aqueous cleavage of the Si-H bond of Si(SiH3)(PH2)(OH)-H (a cluster model of silicon with phosphorus) by HF2⁻, plus 3 explicit H2O, etchant conc. 1 M, proceeding associatively by ωB97M-V/SMD//B3LYP-D4 (remark: this method missed its lab check; the change with temperature is unreliable) → Gibbs energy barrier at 80 °C (largest rise from the reactants or any minimum reached first) 67.1 kJ/mol, log10 of the Eyring rate per bond in s⁻¹ (80 °C, 1 mol/L of etchant) 2.9
cleavage of the Si–O bond by H3PO4 in water for the SiF3-OGe(OH)3 cluster model of oxidized SiGe, plus 3 explicit H2O, etchant conc. 1 M, proceeding associatively by r2SCAN-D4/SMD//B3LYP-D4 (remark: this method missed its lab check) → Gibbs energy barrier at 25 °C (largest rise from the reactants or any minimum reached first) 27.7 kJ/mol, log10 of the Eyring rate per bond in s⁻¹ (25 °C, 1 mol/L of etchant) 7.9
a-InGaO (In:Ga = 1:2), Ga atom (neighbours O at 1.79, 1.80, 1.93 and 1.96 Å; nearest metal Ga at 3.05 Å; 2.15 Å from the defect) at an O vacancy (charge +2; the missing O was bonded to 1 In and 2 Ga; nearest metals In at 1.9 Å, Ga at 2.0 Å, Ga at 2.1 Å, In at 3.3 Å and In at 3.4 Å) by LAK ΔSCF on r2SCAN geometries (remark: not checked against measurements; a learned potential made the glass; includes a lasting rearrangement of the glass; without the cell's charged background, about 0.2 eV higher per unit of positive charge) → core-level Ga 2p binding-energy shift (relative to its element's mean in the defect-free film) 0.33 eV
the gas-phase dissociative electron attachment e⁻ + GaMe(NEt2) → GaMe + NEt2⁻ by PBE0-D3(BJ)//ωB97X-D3(BJ) (remark: not checked against measurements) → thermochemical threshold energy at 0 K 0.92 eV
V_O near the a-HfO2/a-In2O3 interface, 1.3 Å into the amorphous In2O3 from interface 1, total charge +1, reaction: H in the O vacancy → the vacancy + H on a nearby anion by r2SCAN + transition-state theory with a kT/h prefactor (remark: one path at one site in one model; not checked against measurements) → log10 of the zero-point-corrected forward rate per second (at 125 °C) -4.1, log10 of the zero-point-corrected forward rate per second (at 400 °C) 3.1
a-In–Ga–Zn–O with cation ratio In:Ga:Zn = 3:1:2, In atom (bonded to 5 O; 3.38 Å from the defect) at an O vacancy holding one H (charge +1; as H on metal; the missing O was bonded to 2 In, 1 Ga and 1 Zn; nearest metals Zn at 2.0 Å, In at 2.1 Å, Ga at 2.3 Å, In at 2.5 Å and Zn at 3.2 Å) by LAK on r2SCAN geometries (remark: such values missed their lab check, which had only other elements; a learned potential made the glass) → quadrupole coupling C_Q of ¹¹⁵In 111 MHz
isolated neutral F–F atom pair, lowest-energy state found, zero impact parameter, as a function of c.m. collision energy by scalar-relativistic CCSD(T) (remark: not checked against measurements) → distance of closest approach (at 3000 eV) 0.1561 Å
an isolated pair of neutral K and Fe atoms, lowest electronic state found, relative to the separate atoms by scalar-relativistic MP2 (remark: not checked against measurements) → interaction energy (1.1 Å apart) 40.89 eV, interaction energy (1.6 Å apart) 4.959 eV, interaction energy (1.8 Å apart) 2.328 eV, interaction energy (2 Å apart) 1.110 eV, interaction energy (2.2 Å apart) 0.310 eV, interaction energy (2.4 Å apart) -0.165 eV
a-Si3N4 with an areal density of 4.3 per nm² for NH2 and 4.3 per nm² for NH, reaction [C5HF6O2]* + Mo(CO)6 → [C5HF6O2]Mo(CO)5* + CO at a full inhibitor layer of hexafluoroacetylacetone (enol) (bound by Hhfac + NH2* → C5HO2F6* + NH3; 1.7 per nm²), 1.16 nm² surface unit cell, gas-phase pressure of 10 Pa by transition-state theory on HSE06-D3(BJ)//r2SCAN+rVV10 (remark: not checked against measurements; its edge-sharing tetrahedra may be unusually reactive; one patch of a glass that a learned potential made; the slab has a lower form; with estimated vibrations) → log10 of the net rate per site in s⁻¹, ignoring competing reactions (150 °C) -17.0, log10 of the net rate per site in s⁻¹, ignoring competing reactions (250 °C) -13.8, log10 of the net rate per site in s⁻¹, ignoring competing reactions (350 °C) -11.6
the aqueous equilibrium [TaO(OH)3(H2O)2] + H3P2O7⁻ + H⁺ ⇌ [Ta(H2P2O7)(OH)3(H2O)] + 2 H2O, ligand, in any protonation state: pyrophosphate by r2SCAN-D4/SMD//B3LYP-D4 with 12 explicit outer waters (remark: not checked against measurements, and ωB97M-V/SMD's mean absolute error on binding constants is 1.8 log units; a species often fell apart among outer waters) → log10 of the equilibrium constant at 25 °C 3.8
amorphous Si2N2O with 1.7 NH2, 3.4 OH and 3.4 NH per nm², etch step (*NH)(*O)SiF2 + HF(g) → (*O)SiF3···*NH2 (HF adding across the Si-N back bond; once the site has reacted with 1 HF), at the Si that starts bonded to F at 1.58, F at 1.60, O at 1.62 and N at 1.68 Å, 1.18 nm² cell by r2SCAN+rVV10 (remark: one patch of a glass that a learned potential made; one site of one small amorphous model; the surface is metastable, as it has a lower form) → calculated gap of the thin slab with its surface states (before the step) 4.40 eV, calculated gap of the thin slab with its surface states (at the transition state) 4.47 eV
SiH3⁻ + Te DEA channel of gaseous Te(SiH3) by ωB97M-V//ωB97X-D3(BJ) (remark: not checked against measurements) → thermochemical threshold energy at 0 K 1.24 eV
the reaction MoO2(C2H5)F* → MoO2(C2H4)F* + H* on Mo(110) by rev-vdW-DF2 → C-H distance in the transition state (breaking bond) 1.53 Å, magnitude of the transition state's imaginary frequency (rigid slab) 897 cm-1, net Bader charge on the adsorbate in the transition state -2.39 e, zero-point correction to the forward barrier -0.16 eV
Zr adatom on freestanding N-doped divacancy graphene with 4 N atoms substituted at the vacancy edge by RPBE on r2SCAN+rVV10 geometries (remark: not checked against measurements; leaving the opening costs more) → barrier to pass through the sheet from where it lands 1.44 eV
gas-phase dissociative ionization e⁻ + Nb(NMe2)5 → Nb(NMe2)4 + NMe2⁺ + 2 e⁻ by r2SCAN-D4//ωB97X-D3(BJ) (remark: not checked against measurements; a ground state's spin is unsure; the ion is taken intact, though it has a lower isomer) → thermochemical threshold energy at 0 K 10.74 eV
amorphous Ga2O3, O atom (neighbours Ga at 1.77 Å (which has 4 O), Ga at 1.78 Å (3 O); 3.28 Å from the defect) at an O vacancy (charge +1; the missing O was bonded to 4 Ga; nearest metals Ga at 1.7 Å, Ga at 2.1 Å, Ga at 2.2 Å, Ga at 2.3 Å and Ga at 3.3 Å) by LAK on r2SCAN geometries (remark: a learned potential made the glass; this form is never the stable one in HSE06) → net s spin on the atom (in its PAW sphere) 0.003 electrons, net p spin on the atom (in its PAW sphere) 0.050 electrons